Hf3Ti5Al (P-62c); r²SCAN; V/N 19 Å^3/atom
Mg3Ti2N4 (P-3m1); r²SCAN; V/N 11 Å^3/atom
ScTaN (P6_3mc); r²SCAN; V/N 14 Å^3/atom
MgBeAl2Si2N6 (P1); r2SCAN0; V/N 10 Å^3/atom